| compound | space group | system | theory | cutoff frequency for 50% of the phonon heat transport [cm⁻¹] | cutoff frequency for 90% of the phonon heat transport [cm⁻¹] |
|---|---|---|---|---|---|
| AgCuIn₂Se₄ | I-4 | 300 K | r²SCAN+rVV10 | 21 | 82 |